DFT results

1. MgZn4S4Te (R3m), (11-20)-oriented surface, film 5.9 angstroms in thickness: OFR2 E_vac − E_CBM 3.3 eV
2. scheelite-type LiBiF4, (001)-oriented surface, film 8.4 angstroms in thickness: DFT-PBEsol E_vac − E_CBM 3.3 eV
3. RbSrSb (P4/nmm), (101) surface, 9.3 Å film: TM E_vac − E_CBM 1.6 eV
4. wurtzite MnTe, (11-20)-oriented surface, film 4.4 angstroms in thickness: optB86b-vdW (remark: not the ground state) E_vac − E_CBM 4.6 eV
5. La2SnI2 (P-3m1), 2D form, N = 2 layers: DFT (LDA) E_vac − E_CBM 4.7 eV
6. CsAu2P (Cmcm), (010) surface, 14.4 Å film: DFT-HSE06 E_vac − E_CBM 1.8 eV
7. GeP, 2D form: DFT-r2SCAN E_vac − E_CBM 4.3 eV
8. NaAcTe2 (R-3m), (11-20)-oriented surface, film 7.1 angstroms in thickness: DFT-HSE06 E_vac − E_CBM 2.7 eV
9. orthorhombic perovskite CaTiO3, (001)-oriented surface, film 5.3 angstroms in thickness: DFT-PBEsol E_vac − E_CBM 3.0 eV
10. Hg2Zn3S2Te3 (Imm2), (010)-oriented surface, film 4.2 angstroms in thickness: AM05 E_vac − E_CBM 3.4 eV
11. CdHg4Te5 (I-4m2), (100) surface, 4.6 Å film: DFT-PBEsol E_vac − E_CBM 3.7 eV
12. RbNa2H3 (Immm), (010)-oriented surface, film 9.5 angstroms in thickness: DFT-HSE06 E_vac − E_CBM 0.7 eV
13. CuGeAsSe (R3m), (11-20)-oriented surface, film 3.9 angstroms in thickness: r²SCAN+SOC E_vac − E_CBM 4.2 eV
14. Bi2Se2Te (Immm), (100)-oriented surface, film 10.6 angstroms in thickness: HISS+SOC E_vac − E_CBM 5.0 eV
15. AgCd2AlS4 (I-42m), (100)-oriented surface, film 11.5 angstroms in thickness: DFT (LDA) E_vac − E_CBM 5.2 eV
16. K2Mg2Si2O7 (P-31m), (10-10)-oriented surface, film 13.2 angstroms in thickness: DFT-PBEsol E_vac − E_CBM 0.8 eV
17. CsThS2F (P21/m), (100)-oriented surface, film 7.9 angstroms in thickness: DFT-r2SCAN E_vac − E_CBM 1.9 eV
18. Tl4InI5, thin (010)-oriented layer, ≈10-Å-thick layer: DFT-PBEsol E_vac − E_CBM 3.1 eV
19. Sr2SnI6 (C2/m), 2D form, N = 2 layers: HISS+SOC E_vac − E_CBM 3.6 eV
20. CoPS (P21/c), (001)-oriented surface, film 13.3 angstroms in thickness: DFT-HSE06 E_vac − E_CBM 4.7 eV
21. PbO2 (C2/m), (100)-oriented surface, film 7.8 angstroms in thickness: DFT-PBEsol E_vac − E_CBM 7.0 eV
22. SnSeTe (Pnma), (010)-oriented surface, film 8.0 angstroms in thickness: WC E_vac − E_CBM 4.4 eV
23. In3GaPAs3 (Cm), (010)-oriented surface, film 6.3 angstroms in thickness: HSEsol E_vac − E_CBM 4.5 eV
24. Ga3B2P3Sb2 (R3m), (11-20)-oriented surface, film 5.6 angstroms in thickness: DFT-PBEsol E_vac − E_CBM 4.7 eV